First-principles data

MgNiO2 in R-3m, (11-20) surface, 9.0 Å film
functional: DFT (PBE)
work function: 4.10 eV

Ni2In3 in P-3m1, (0001) surface, 15.7 Å film
functional: AM05
density of states within about 0.2 eV of the Fermi level: 0.344 states/eV per atom

ordered Hf0.75Zr0.25Se2 in C2/m, monoclinic, atomically thin sheet, layer count 1
functional: PBE0@PBE
electron affinity: 4.33 eV

Y4As2S3 in P-6m2
functional: SevenNet-l3i5 (machine-learned potential)
elastic constant C44: 21.87 GPa
Poisson's ratio (Hill average): 0.349
longitudinal speed of sound in a polycrystal: 4.808 km/s
transverse speed of sound in a polycrystal: 2.317 km/s
elastic Debye temperature: 262.6 K

VCr2Se2Te4 in C2/m, monoclinic, atomically thin sheet, layer count 1
functional: rVV10
largest spin moment on one atom: 2.493 μB

rutile hafnia, (001) facet, slab thickness = 8.0 Å
functional: DFT (r2SCAN)
electron affinity: 1.66 eV
experiment: HfO2 (phase not stated): electron affinity = 2.5 eV

Ga4Al2N5P in P3m1, trigonal, neutral N vacancy (site 3 of 5), 36-atom cell, chemical potentials of the pure elements
functional: PET-OMat-S (machine-learned potential)
defect formation energy: 3.20 eV

Ga3SbAs2 in P3m1, (11-20) surface, 8.4 Å film
functional: PBE+D3(BJ)
electron affinity: 3.80 eV

wurtzite aluminium phosphide, (10-10) facet, slab thickness = 13.4 Å
functional: r²SCAN+D4
surface energy: 1.03 J/m²

ζ-Fe2N-type tungsten semicarbide, (001) facet, slab thickness = 5.2 Å
functional: DFT (r2SCAN)
remark: doubtful
density of states within about 0.2 eV of the Fermi level: 0.361 states/eV per atom

zinc-blende indium(III) phosphide in F-43m, cubic, neutral In vacancy, phosphorus-rich, 32 atoms/cell
functional: SevenNet-l3i5+D3(BJ) (machine-learned potential)
defect formation energy: 2.59 eV

TaNbN2 in Imm2
functional: DFT (LDA)
lattice constant a: 2.913 Å
lattice constant b: 5.693 Å
lattice constant c: 5.046 Å
density: 11.98 g/cm³
mean distance to the nearest neighbour: 2.201 Å
shortest distance between two atoms: 2.200 Å

ordered AlAs0.5Sb0.5 in R3m, rhombohedral, (11-20) facet, slab thickness = 4.2 Å
functional: DFT (PBEsol)
ionization potential: 5.40 eV

bismuth oxyselenide in I4/mmm, tetragonal
functional: revPBE
computed band gap: 0.44 eV

LiSc2Ga2 in P4/mbm, tetragonal, (100) facet, slab thickness = 10.3 Å
functional: DFT (PBE)
work function: 3.46 eV

ordered Hf0.5Zr0.5Cl4 in P2, monoclinic
functional: MACE-MPA-0+D3(BJ) (machine-learned potential)
volume: 28.1 Å³ per atom

VAsBr in P3m1, trigonal, atomically thin sheet, layer count 1
functional: LDA (VWN)
density of states within about 0.2 eV of the Fermi level: 1.088 states/eV per atom
spin polarisation near the Fermi level: 56.96 %
largest spin moment on one atom: 0.701 μB

NbWSe4 in P-6m2, hexagonal
functional: PBE+D3(BJ)
lattice constant a: 3.345 Å
lattice constant c: 12.64 Å

Si3GeSn2 in P3m1, (11-20) surface, 8.3 Å film, hydrogen-capped
functional: PBE+D3
computed smallest direct gap: 1.232 eV

fcc gold, (111) facet, slab thickness = 14.1 Å
functional: PBE+D3
work function: 5.17 eV
experiment: work function = 5.3 eV (single crystal, (111) face)

Ge2Si in P3m1, trigonal, Ga-for-Si substitution (site 3 of 4), 1 out of 12
functional: GFN1-xTB (tight binding)
computed gap between filled and empty levels: 0.000 eV

VMoB4 in Pmmm, neutral V vacancy, 24-atom cell
functional: DFT (PBEsol)
mean outward shift of the defect site's first shell of neighbours: -0.041 Å
largest shift of a host atom: 0.052 Å

ordered K1.5Na0.5Ga3 in I4mm, tetragonal
functional: DFT (LDA)
volume: 24.4 Å³ per atom

aluminum, thin (0001)-oriented layer, about 12 Å thick, with germanium in place of the outermost aluminum
functional: DFT (PBEsol)
remark: doubtful
density of states within about 0.2 eV of the Fermi level: 0.407 states/eV per atom

TaVH in Cm, monoclinic
functional: DFT (PBEsol)
density of states within about 0.2 eV of the Fermi level: 0.623 states/eV per atom
mean Fermi velocity: 4.443 10⁵ m/s

ordered CdS0.25Se0.25Te0.5 in R3m, rhombohedral, neutral Cd interstitial, supercell of 32 atoms
functional: DFT (PBEsol)
largest shift of a host atom: 0.211 Å

Na5LiC6 in Imm2
functional: DFT (r2SCAN)
volume: 16.7 Å³ per atom

ordered Cd0.5Zn0.5Se0.5Te0.5 in R3m, rhombohedral, (11-20) facet, slab thickness = 4.3 Å
functional: HSE06@PBE
computed smallest direct gap: 2.874 eV

NbNiSi in F-43m, cubic, (110) facet, slab thickness = 10.0 Å
functional: WC
work function: 4.39 eV

BeZnO2 in P3m1, trigonal, Cd-for-Zn substitution, 1 out of 9
functional: DFT (PBE)
computed widest gap near the Fermi level: 1.929 eV
computed gap between filled and empty levels: 1.929 eV

TaW in Cmmm, (010) surface, 9.2 Å film
functional: RPBE
remark: doubtful: it includes the strain energy of another functional's geometry
surface energy: 2.52 J/m²

In3NAsSb in P3m1, neutral N interstitial, 24-atom cell, from the pure elements
functional: DFT (PBE)
defect formation energy: 0.69 eV